Simulation summary

Calculations on B4PBiSb2 [R3m] with DFT (r2SCAN) (remark: without LO-TO splitting) yield a highest Γ-point phonon frequency of 736 cm-1.
With MACE-MPA-0 (machine-learned potential), we obtain for cubic Ca3AlO [Pm-3m, cubic] (ε_[110] = -1%, uniaxial) a minimum optical phonon frequency ω_min at the Γ point (imaginary modes negative) of 121.9 cm-1.
Calculations on trigonal Ge3SeS5 [P3m1, trigonal] with HSE06+D3(BJ) yield a calculated smallest valence-to-conduction band gap at the same k-point of 1.408 eV.
Calculations on trigonal SrMgO2 [P3121, trigonal] with DFT (r2SCAN) yield a cell length a of 5.693 angstrom, a length of lattice vector c of 6.540 angstrom, a ρ of 3.906 g/cm3, a mean NN distance of 2.070 angstrom and a Mg–neighbour distance averaged over the 4 closest atoms of 1.951 angstrom.
Calculations on hexagonal WCu2 [P6/mmm, hexagonal] (same cell size and shape as TiCu2) with rSCAN yield a calculated band gap of 0.00 eV.
With DFT (r2SCAN), we obtain for tetragonal CsLiZnTe2 [I-4m2, tetragonal] a ρ of 4.830 g/cm3, a mean NN distance of 2.979 angstrom, a cell length a of 4.487 angstrom, a length of lattice vector c of 15.72 angstrom and a mean Te-site bond distance (CN = 4) of 2.734 angstrom.
Calculations on monoclinic K6Au2IBr3 [C2, monoclinic] with HISS yield a minimum optical phonon frequency ω_min at the Γ point (imaginary modes negative) of 32.00 cm-1.
With mBEEF, we obtain for tetragonal germanium monophosphide a DOS within ~0.2 eV of E_F of 0.196 states/eV per atom and a mean Fermi velocity ⟨v_F⟩ of 15.29 10⁵ m/s.